Crystal; Case; Functional; Remark; C11 [GPa]; C12 [GPa]; C13 [GPa]; C33 [GPa]; C44 [GPa]
wurtzite GaN alloyed with Y at 4.17% of the cation sites; zero stress, single Ga₄₆Y₂N₄₈ SQS, monodomain state; DFT (LDA); not checked against measurements; 344; 137; 108; 371; 89